B out-diffusion at Al-terminated Al3Ta(110) (1.4 B atoms/nm², from its most stable site up to 2.15 Å deep to that on the surface) was studied in rev-vdW-DF2 + harmonic transition-state theory (remark: not checked against measurements; a lower route may have been missed; the saddle leads to a state with a displaced host atom), where its log10 of the rate constant in s⁻¹ (200 °C) equals 0.2, its log10 of the rate constant in s⁻¹ (300 °C) equals 2.5 and its log10 of the rate constant in s⁻¹ (400 °C) equals 4.1.

Within HSE06 ΔSCF, an O atom (bonded to 2 Si at 1.63 to 1.64 Å with an angle of 155°; 2.6 Å from the defect's centre; 5.4 Å into the amorphous SiO2 from the interface at the Si face (0001) of 4H-SiC) at an O vacancy (charge 0; 4.6 Å into the amorphous SiO2 from the interface at the Si face (0001) of 4H-SiC) in a stack of nitrogen-containing SiO2 on the ±(0001) surfaces of 4H-SiC (remark: atoms' shifts narrowly missed their lab check; one small model of the interface) is found to have a core-level O 1s binding-energy shift (relative to the mean line inside the amorphous SiO2 without the defect) of -0.29 eV.

Within rev-vdW-DF2, the CH2C(C)CH* fragmentation step giving CH2CC* + CH* on an Ru(10-11) slab is found to have a C-C distance in the transition state (breaking bond) of 1.98 Å, a magnitude of the transition state's imaginary frequency (rigid slab) of 381 cm-1, a net Bader charge on the adsorbate in the transition state of -1.10 e and a zero-point correction to the forward barrier of -0.07 eV.

A Si atom (in SiH; bonded to H, and to 3 O of the surface) of the adsorbed product of the step O-H* + (O)2SiHCl* → (O)3SiH* + HCl (earlier: SiHCl3 binds at O-H and loses Cl as HCl, then the grafted group loses Cl as HCl to another O-H) on amorphous SiO2 with a surface OH density of 4.1 nm⁻² (coverage 0.69 per nm²) was studied in PBEsol ΔSCF on r²SCAN+rVV10 geometries (remark: its lab check passed, but had no case like this; one small patch, and a learned potential made the glass; the surface is metastable, as it has a lower form; the product may have lower forms), where its core-level Si 2p3/2 binding energy (from the vacuum level of the adsorbate-free surface, calibrated to one measured line) equals 108.52 eV and its core-level Si 2p3/2 binding-energy shift (relative to the substrate's own line) equals -0.06 eV.

Within r²SCAN+rVV10//rev-vdW-DF2, the reaction cyclo[C(CH2CH3)(Si)CHCHCHCH]* → (EtCp)* + Si* on Si-terminated IrSi(011) (axes b < a < c) (remark: the same calculation in rev-vdW-DF2 missed its lab check) is found to have an activation barrier from the adsorbed reactant of 0.47 eV.

The reaction Zr(NMe2)4 → ZrC8H24N4* (in which the surface's N-Si bond parts; Zr(NMe2)4 = tetrakis(dimethylamido)zirconium) on amorphous Si3N4 with surface densities of 4.3 NH2 and 4.3 NH per nm² (1.16 nm² cell) was studied in r²SCAN+rVV10 (remark: this method missed its lab check on barriers; its edge-sharing tetrahedra may be unusually reactive; one patch of a glass that a learned potential made; the slab has a lower form), where its activation barrier (from the adsorbed state) equals 1.28 eV and its transition-state energy (relative to the separated reactants) equals 0.07 eV.

Within RPBE//r²SCAN+rVV10, the etch step CCl4(g) → CCl (on 4 Nb) + 3 Cl (each on 3 Nb) (CCl4 breaking its C-Cl bond) on bare Nb(110) surface (1.23 nm² cell) (remark: not checked against measurements) is found to have a reaction energy (from the separated reactants to the product) of -8.82 eV.

polar orthorhombic (Pca21) Hf0.5Zr0.5O2 with Al on 6.25% of the cation sites and Ta on 6.25% of the cation sites ((001) film at -2% biaxial strain, one quasi-random Hf14Zr14Al2Ta2O64 cell) was studied in r²SCAN+rVV10, where its mean Bader charge of Al equals 2.60 e, its mean Bader charge of Hf equals 2.72 e, its mean Bader charge of Zr equals 2.69 e, its mean Bader charge of Ta equals 3.04 e and its mean Bader charge of O equals -1.36 e.

the reaction SiF3N(CH3)2* → SiF2N(CH3)2* + F* on Si-terminated tetragonal WSi2(112) was studied in rev-vdW-DF2 (remark: not checked against measurements), where its reaction energy (each species adsorbed separately) equals -1.18 eV.

Within r²SCAN+rVV10, In on Hf's site in 1T-HfS2 (space group P-3m1) (remark: this charge state isn't settled) is found to have a distance from the In atom to its nearest neighbour, S (charge 0) of 2.55 Å and a displacement of the In atom from the lattice site (charge 0) of 0.16 Å.

Within CCSD(T)//ωB97X-D3(BJ), the CO⁺ + Cr(CO) + 2e⁻ fragmentation channel of gas-phase Cr(CO)2 under electron impact (remark: not checked against measurements) is found to have a thermochemical threshold energy at 0 K of 14.57 eV.

Within ωB97M-V//ωB97X-D3(BJ), the gas-phase dissociative electron attachment e⁻ + CHBrI → CHI⁻ + Br (remark: not checked against measurements) is found to have a thermochemical threshold energy at 0 K of 1.30 eV.